Computed values

| formula | system | functional | remark | O 1s chemical shift in binding energy, referenced to the average of all O sites in the defect-free film [eV] |
|---|---|---|---|---|
| amorphous phase of In-Ga-Zn-O with 4:2:3 cation stoichiometry | O atom (neighbours Ga at 1.83 Å (which has 4 O), In at 2.11 Å (5 O), In at 2.14 Å (5 O)), defect-free, quenched sample 2 | r2SCAN ΔSCF | not checked against measurements; a learned potential made the glass | -0.27 |